{"formula": "sodium metaniobate", "sg": "Fddd", "xc": "DFT-r2SCAN", "computed band gap [eV]": 4.00, "experimental value": "NaNbO3 (perovskite, Pbcm): band gap 3.3 eV"}